1. N on Si's site with added H near the interface of pseudomorphic Si0.75Ge0.25 on Si(001), 0.3 Å into the Si0.75Ge0.25 from interface 1: HSE06 (remark: one site in one model; the passivant doesn't stay bonded at the defect; not checked against measurements) binding energy of H relative to an interstitial H 8.3 Å into the Si₀.₇₅Ge₀.₂₅, E_F at the VBM of Si₀.₇₅Ge₀.₂₅ (positive = bound) 1.40 eV, binding energy (positive if bound) relative to interstitial H 8.3 Å into the Si₀.₇₅Ge₀.₂₅, Fermi level at mid-gap of Si₀.₇₅Ge₀.₂₅ 1.89 eV, E_bind(H) w.r.t. H_i 8.3 Å into Si₀.₇₅Ge₀.₂₅, positive if bound, E_F at CBM(Si₀.₇₅Ge₀.₂₅) 1.11 eV
2. Si vacancy with added H near the interface of SiO2 on Si0.75Ge0.25(001) strained to Si, 0.9 Å into the Si0.75Ge0.25 from interface 1: r2SCAN (remark: one site in one model; the defect moves or rebonds away from this site; includes a wider rearrangement of the stack; the passivant doesn't stay bonded at the defect; not checked against measurements) binding energy of H relative to an interstitial H 8.3 Å into the Si₀.₇₅Ge₀.₂₅, E_F at the VBM of Si₀.₇₅Ge₀.₂₅ (positive = bound) 1.94 eV, binding energy (positive if bound) relative to interstitial H 8.3 Å into the Si₀.₇₅Ge₀.₂₅, Fermi level at mid-gap of Si₀.₇₅Ge₀.₂₅ 2.15 eV, E_bind(H) w.r.t. H_i 8.3 Å into Si₀.₇₅Ge₀.₂₅, positive if bound, E_F at CBM(Si₀.₇₅Ge₀.₂₅) 1.85 eV